According to HSE06, C2Sc2Ta (C2/c) (remark: without LO-TO splitting) has a highest optical phonon frequency at Γ of 718 cm-1. At the r2SCAN level, AuIn2IrMg4 (P-6m2) shows a mean atomic volume of 20.0 A^3/atom.